Relaxed structures from a DFT study of Na on Al's site in Al7BN8 (Cm)

They can include metastable forms and reference structures, such as a clean host or a free molecule. Learned potentials proposed many of the starting structures, and made any amorphous part.

A periodic cell (Al41B6N48Na, charge +2, net moment 2 μB), relaxed in DD-RSH-CAM with forces of up to 0.28 eV/Å left:
96
Lattice="9.7657 0 0.0055 4.8829 -9.1373 0.0027 -0.0177 0 -10.5579" pbc="T T T"
Al 5.014 -6.124 -10.549
N 8.008 -3.12 -10.547
Al 9.889 -3.086 -10.539
Al 9.92 -6.146 -10.427
N 10.623 -7.651 -9.679
Al 12.517 -7.609 -9.681
N 5.516 -4.575 -9.652
Al 2.462 -1.615 -9.673
Al 7.365 -1.591 -9.661
N 5.076 -7.696 -9.625
N 8.208 -6.164 -9.594
Al 2.521 -4.617 -9.641
N 10.432 -4.569 -9.596
N 5.483 -1.588 -9.629
N 10.376 -1.515 -9.65
Al 7.361 -4.469 -9.476
Na 7.137 -8.25 -9.052
N 8.399 -6.699 -8.331
Al 10.109 -7.472 -7.947
Al 4.959 -4.553 -7.868
Al 9.787 -1.55 -7.883
Al 4.95 -1.475 -7.857
Al 4.859 -7.569 -7.828
N 3.076 -4.684 -7.801
Al 9.823 -4.529 -7.84
N 7.892 -1.554 -7.809
N 2.979 -1.381 -7.768
N 12.758 -7.44 -7.711
N 7.891 -4.182 -7.7
N 10.351 -9.056 -7.027
Al 12.214 -9.095 -6.968
N 5.575 -6.085 -7.02
N 10.669 -5.998 -6.969
Al 7.389 -5.833 -7.019
Al 2.478 -3.12 -6.964
N 5.673 -2.993 -7.009
B 7.328 -2.95 -6.976
N 10.418 -3.016 -6.982
N 0.851 -0.043 -7.001
B 12.239 -6.06 -6.943
B 2.28 -0.456 -6.759
N 12.755 -6.078 -5.374
N 7.845 -2.991 -5.38
N 2.934 -0.083 -5.445
Al 4.873 -6.082 -5.295
N 8.007 -6.095 -5.326
Al 9.891 -6.082 -5.27
N 3.107 -3.063 -5.251
Al 4.984 -3.035 -5.265
Al 9.74 -3.036 -5.271
Al 4.865 0 -5.302
N 12.853 -9.134 -5.247
Al 0.062 -0.014 -5.237
Al 7.329 -7.603 -4.501
N 5.473 -7.599 -4.392
N 10.333 -7.635 -4.369
Al 12.229 -7.636 -4.37
N 5.489 -4.587 -4.38
Al 7.36 -4.57 -4.447
Al 2.465 -4.547 -4.365
N 5.455 -1.489 -4.37
Al 7.336 -1.481 -4.354
N 10.344 -4.545 -4.347
Al 2.461 -1.622 -4.323
N 10.361 -1.546 -4.347
Al 4.906 -7.662 -2.615
Al 9.833 -7.605 -2.587
N 7.867 -7.455 -2.613
N 7.871 -4.782 -2.579
Al 9.825 -4.613 -2.574
Al 4.915 -4.544 -2.611
Al 4.942 -1.544 -2.587
Al 9.815 -1.539 -2.576
N 12.777 -7.741 -2.537
N 3.005 -4.441 -2.533
N 3.023 -1.662 -2.518
N 7.903 -1.442 -2.534
B 7.192 -6.116 -2.249
Al 7.343 -9.128 -1.771
N 5.749 -6.114 -1.815
N 5.708 -0.015 -1.788
N 10.363 -6.108 -1.667
Al 12.23 -6.097 -1.707
B 2.443 -3.079 -1.73
N 5.531 -3.064 -1.734
Al 7.356 -3.087 -1.708
N 10.573 -3.071 -1.737
B 7.327 -0.055 -1.738
N 0.646 -0.009 -1.741
N 7.839 -0.1 -0.206
N 3.004 -3.076 -0.146
N 3.286 -0.209 -0.119
N 12.927 -6.042 -0.036
Al 4.899 -3.074 -0.014
Al 9.709 -0.057 -0.042
Al 5.205 -0.013 0.003
